r2SCAN+rVV10 gives Sb₃Te₂Se₂ (C2/m) a density of states at the Fermi level with spin-orbit coupling of 0.37 per eV per atom. r2SCAN+rVV10 predicts that CoVSe3 (Ama2) has a me* of 3.10 m₀.